## SiMeCl3 adsorbed on bare cubic TaN(100), distorted, coverage 0.65 per nm², intact
r2SCAN+rVV10 results
remark: the thin slab distorts; the surface is metastable, as it has a lower form; at best metastable, as a reacted form is lower in r2SCAN+rVV10
shortest interfacial Cl-Ta bond, adsorbate Cl to substrate Ta: 2.56 angstrom
shortest interfacial Si-N bond, adsorbate Si to substrate N: 1.74 angstrom
largest change in Si-Cl bond length on adsorption: 0.325 angstrom
largest change in Si-C bond length on adsorption: 0.021 angstrom
largest change in C-H bond length on adsorption: 0.003 angstrom